crystal	system	method	remark	result
isolated neutral Ti–Xe diatomic system	lowest electronic state found, classical scattering by the repulsive part of the potential, Ti striking Xe at rest, by laboratory energy	scalar-relativistic r2SCAN	not checked against measurements	cross-section for nuclear stopping at an energy of 136 eV 266 eV Å²; cross-section for nuclear stopping at an energy of 409 eV 476 eV Å²; cross-section for nuclear stopping at an energy of 1365 eV 799 eV Å²; cross-section for nuclear stopping at an energy of 4094 eV 1220 eV Å²
an isolated pair of neutral H and Mg atoms	lowest electronic state found, classical scattering by the repulsive part of the potential, H striking Mg at rest, by laboratory energy	scalar-relativistic r2SCAN	not checked against measurements	cross-section for nuclear stopping at an energy of 104 eV 4.47 eV Å²; cross-section for nuclear stopping at an energy of 312 eV 4.88 eV Å²; cross-section for nuclear stopping at an energy of 1041 eV 4.61 eV Å²
isolated neutral Ti–Pt diatomic system	lowest electronic state found, classical scattering by the repulsive part of the potential, Ti striking Pt at rest, by laboratory energy	scalar-relativistic r2SCAN	not checked against measurements	cross-section for nuclear stopping at an energy of 125 eV 162 eV Å²; cross-section for nuclear stopping at an energy of 374 eV 318 eV Å²; cross-section for nuclear stopping at an energy of 1245 eV 609 eV Å²; cross-section for nuclear stopping at an energy of 3736 eV 986 eV Å²
isolated neutral Ta–Bi diatomic system	lowest electronic state found, classical scattering by the repulsive part of the potential, Ta striking Bi at rest, by laboratory energy	scalar-relativistic r2SCAN	not checked against measurements	cross-section for nuclear stopping at an energy of 187 eV 564 eV Å²; cross-section for nuclear stopping at an energy of 560 eV 1100 eV Å²; cross-section for nuclear stopping at an energy of 1866 eV 2140 eV Å²; cross-section for nuclear stopping at an energy of 5598 eV 3730 eV Å²